Calculated properties

orthorhombic CuMg14ZnO16 (space group No. 65) by r²SCAN+U (remark: the magnetic order is undecided) -> lead of parallel spins over the best other order -1 meV per magnetic atom